Q: What does DFT (r2SCAN) give for Sr2CaWO6 (space group C2/m)?
A: The hole mass (harmonic mean over directions) is 3.107 m_e and the highest zone-centre vibration of the computed cell is 828.1 cm⁻¹.